Computed values

With vdW-DF3-opt2, we obtain for a two-dimensional crystal of ScSe2 [P-1] (1L) an IP of 6.2 eV.

Calculations on P substituting for O (site 15 of 15) in Al10Ge2O19 [Cmc21] (1 in 38) with PBEsol (remark: doubtful) yield a highest spin moment of any atom of 0.189 μB.

Calculations on the (100) facet of LaPtGe3 [P2/m] (17.0 Å thick film) with rev-vdW-DF2 (remark: doubtful: it includes the strain energy of another functional's geometry) yield a surface formation energy of 1.1 J/m².

With r2SCAN+rVV10, we obtain for the point defect He_{i}× in TlMnAlF6 [P312] (27-site supercell) a calculated widest band gap in the vicinity of the Fermi level of 3.602 eV and a calculated highest occupied to lowest unoccupied eigenvalue gap of 3.602 eV.

With HISS, we obtain for Cs6Li9S2Br13 [P1] (intermediate pair) a calculated widest band gap in the vicinity of the Fermi level of 4.101 eV and a calculated highest occupied to lowest unoccupied eigenvalue gap of 4.101 eV.

With LDA, we obtain for the (110) facet of MgTaPt2 [P4/mmm] (12.1 Å thick film) a density of states N(E) averaged over approximately EF ± 0.2 eV of 0.616 states/eV per atom.

With SCAN+rVV10, we obtain for the (110) facet of YZr2Ga [Cmcm] (4.2 Å thick film) (remark: doubtful: it includes the strain energy of another functional's geometry) a surface formation energy of 1.7 J/m².

Calculations on the point defect V_{Se}× in Cd2Zn2S3Se [Amm2] (supercell size: 32 atoms, reference: pure elements) with r2SCAN+rVV10 yield an E_form of 2.8 eV.

Calculations on Ca2Ag2BiSb [Pmc21] with r2SCAN+D3(BJ)-ATM yield a V/N of 25 Å3/atom.

Calculations on the (10-10) surface of Hf2TiAl3 [P63/mmc] (13.9 Å film) with PBEsol yield a vacuum work function of 4.0 eV.

Calculations on the point defect Ge_{Sn} in Mo3SnS6Se2 [P3m1] (1/4 substitution) with r2SCAN+rVV10 (remark: doubtful: the average over energy may be far from the value at the Fermi level itself, and can even change the other way) yield a density of states N(E) averaged over approximately EF ± 0.4 eV of 0.074 states/eV per atom.

Calculations on TiRuIrAl [F-43m] with PBEsol yield a B0 of 246 GPa.

Calculations on the (100) facet of KSnH [Ama2] (9.3 Å thick film) with PBEsol yield a surface formation energy of 0.5 J/m².

In experiments on YScO3 (phase not stated), the band gap is 5.8 eV (film, co-sputtered on Ge). With HSE06, we obtain for the point defect Re_{Sc} in orthorhombic perovskite yttrium orthoscandate (1/8 substitution) a calculated widest band gap in the vicinity of the Fermi level of 2.213 eV, a calculated highest occupied to lowest unoccupied eigenvalue gap of 1.820 eV and a net spin magnetization integrated over the cell of 2 μB.

With PBEsol, we obtain for the point defect H_{i}× in HgMnO3 [R-3] (30-site supercell) a net spin magnetization integrated over the cell of 0.969 μB and a highest spin moment of any atom of 2.960 μB.

With HSE06, we obtain for the (110) surface of RhNiCuZn [F-43m] (4.1 Å film) a magnetization M of 0.3 Bohr magnetons per atom.